First-principles data

We ran PBEsol on wurtzite ZnSe ((0001) biaxial strain, ε = +3%) and found that its strain energy is 14.99 meV/atom and its mean in-plane normal stress in the tension-positive convention is 3.541 GPa.
When HfTi3C2N2 in Pmm2 (uniaxial [010] strain of -3%) is calculated with PET-OMAD-S (machine-learned potential), the strain energy is 17.71 meV/atom and the uniaxial tensile stress (negative in compression) is -19.61 GPa.
We ran PET-MAD-S 1.6 (machine-learned potential) on the thallium vanadium selenide Tl3VSe4 in I-43m ((001) biaxial strain, ε = -3%) and found that its strain energy is 9.103 meV/atom and its mean in-plane normal stress in the tension-positive convention is -1.661 GPa.
When LaN3O6 in R3m ((0001) biaxial strain, ε = -2.4%) is calculated with PBEsol, the strain energy is 4.065 meV/atom and the mean in-plane normal stress in the tension-positive convention is -1.936 GPa.
We ran PET-MAD-S 1.6 (machine-learned potential) on Cd2TeSe in Cm (+3% [010] uniaxial strain, lateral dimensions fixed) and found that its strain energy is 5.196 meV/atom and its uniaxial tensile stress (negative in compression) is 1.721 GPa.
When In7P4As3 in Cm (+2.4% equibiaxial strain in (001), other strain components zero) is calculated with GFN1-xTB (tight binding), the strain energy is 12.78 meV/atom and the mean in-plane normal stress in the tension-positive convention is 2.979 GPa.
When a nanosheet of Ge4SSeTe2 (+3.2% equibiaxial in-plane strain) is calculated with rev-vdW-DF2, the strain energy is 13.23 meV/atom and the avg. in-plane σ_2D (tension > 0) is 2.736 N/m.
We ran CHGNet 0.3.0 (machine-learned potential) on Ni3IrGe2Si2 in I4mm (uniaxial [110] strain of -2%) and found that its strain energy is -0.198 meV/atom and its uniaxial tensile stress (negative in compression) is 0.228 GPa.